DFT results

TiCrB4 [P6/mmm] | HSE06 | formation energy per atom: -0.55 eV per atom
TiPt3Al5 [Imm2] | LAK (remark: doubtful: it includes the strain energy of another functional's geometry) | formation energy per atom: -0.90 eV per atom
CrPt4 [I4/m] | SevenNet-l3i5 (machine-learned potential) (remark: not the ground state) | formation energy per atom: -0.19 eV per atom
BaOsGeO6 [P312] | rSCAN (remark: doubtful: it includes the strain energy of another functional's geometry) | formation energy per atom: -1.87 eV per atom
AgCuSe [P63/mmc] | HSE06 (remark: doubtful: it includes the strain energy of another functional's geometry) | formation energy per atom: -0.16 eV per atom
NbFe6Ge4Si2 [P6/mmm] | r2SCAN (remark: doubtful: this method may have relaxed the cell to another structure than the given one) | formation energy per atom: -0.11 eV per atom
α-Cs2CdI4 [P21/m] | PBEsol | formation energy per atom: -1.33 eV per atom
Ba2UCoS6 [Fm-3m] | AM05 (remark: doubtful: it includes the strain energy of another functional's geometry) | formation energy per atom: -1.33 eV per atom
ZrIr2Si3 [I4/mmm] | PBEsol | formation energy per atom: -0.84 eV per atom
Nb2TiSe6 [C2/m] | HSE06+D3(BJ) | formation energy per atom: -1.02 eV per atom
Sr2Ca3Pt2 [C2/m] | PBEsol | formation energy per atom: -0.60 eV per atom
CdBe3S3Se [Amm2] | PET-MAD-S 1.6 (machine-learned potential) | formation energy per atom: -0.93 eV per atom
Li2HgSnS2Te2 [Fmm2] | HSE06 (remark: doubtful: it includes the strain energy of another functional's geometry) | formation energy per atom: -0.68 eV per atom
Ba2ZnAg3Sn4 [P-4m2] | BEEF-vdW | formation energy per atom: -0.38 eV per atom
CsLiInBi [R3m] | PET-OMAD-S (machine-learned potential) | formation energy per atom: -0.35 eV per atom
TaCu2Al5 [I4/mmm] | HSE06 | formation energy per atom: -0.21 eV per atom